Crystal  Space group  Method  Result
ZrCaLi2O4  P-3m1, trigonal  PBE+D3(BJ)  calculated band gap 0.4 eV
PbAg2PI  P3m1, trigonal  DFT (LDA)  volume 25 Å³/atom